LiFeSnPbO₆ (R3) by LDA+SOC (remark: doubtful: it includes the strain energy of another functional's geometry) -> energy relative to the composition-weighted average of LiFePb₂O₆ and LiFeSn₂O₆ in their R3 forms -36.08 meV atom⁻¹